Ga3LaRh in Cmcm, #63
functional: r²SCAN
ρλ along the worst axis: 34.0 ×10⁻¹⁶ Ω m²

C10H10N2O3 in P-1, #2
functional: r2SCAN+rVV10
elastic stiffness C11: 51.7 GPa
elastic stiffness C12: 13.0 GPa
elastic stiffness C13: 14.3 GPa
elastic stiffness C22: 20.0 GPa
elastic stiffness C23: 20.9 GPa
elastic stiffness C33: 69.4 GPa

TiCoNiPt in Pmmm
functional: r²SCAN
Fermi-level DOS including spin-orbit effects: 0.30 per eV per atom
cohesion energy calculated with SO coupling: 5.32 eV/atom

C18H20N4 in P-1, #2
functional: r2SCAN+rVV10 shifted to the HSE06 gap
589 nm refractive index along an indicatrix axis inclined at 50° to b: 1.54
refractive index for 589 nm light polarised at an angle of 43° to the a-axis: 1.81
refractive index (589 nm, 37° from c): 2.02

BaCd2(PO4)2 in R-3
functional: r2SCAN shifted to the HSE06 gap
n(0): 1.75
ε∞: 3.08
n at 589 nm: 1.77
birefringence Δn at long wavelengths: 0.001
birefringence Δn at 589 nm: 0.003
constringence: 57

Np2O7Sr2 in P21/m, #11
functional: r2SCAN+U
E_hull: 0.0 meV per atom
ρ: 7.39 g/cm³

BaGe3Sr in Cmcm, #63
functional: r²SCAN
imaginary dielectric function ε2 (interband only) at 0.5 eV: 15
imaginary dielectric function ε2 (interband only) at 0.75 eV: 18
imaginary dielectric function ε2 (interband only) at 1 eV: 16
imaginary dielectric function ε2 (interband only) at 1.25 eV: 13
imaginary dielectric function ε2 (interband only) at 1.5 eV: 15
imaginary dielectric function ε2 (interband only) at 2 eV: 10

scheelite-type CaCrO4
functional: r²SCAN
bulk-to-shear modulus ratio: 2.20
longitudinal sound velocity: 6.36 km s⁻¹
shear-wave speed cs: 3.38 km s⁻¹
average speed of sound: 3.78 km s⁻¹
θD: 488 K
minimum lattice thermal conductivity κ_min: 1.4 W/(m K)